1. a free-standing (101) film of 8 cation layers cut from polar orthorhombic (Pca21) Hf0.5Zr0.5O2, polar axis c, Hf and Zr in alternate planes, with 4 H2O taken up on each face and 1 × (H⁺ taken off on the positive face and H⁺ added on the negative face) per 37 Å² cell: LDA on r²SCAN+rVV10 geometries (remark: not checked against measurements; some molecules are loosely bound and turn easily; sensitive to the arrangement of H) vacuum level offset ΔE_vac (positive polar face minus negative polar face) 1.24 eV
2. a free-standing (111) film of 5 cation layers cut from polar orthorhombic (Pca21) ZrO2, polar axis c, with 1 × (3 O replaced by 2 N) on each face per 46 Å² cell: r²SCAN+rVV10 (remark: not checked against measurements; it may have no barrier to the lower form; only metastable) vacuum level offset ΔE_vac (positive polar face minus negative polar face) 0.17 eV, shift in bulk-based ionization potential from the bare-slab value (averaged over both surfaces) -0.33 eV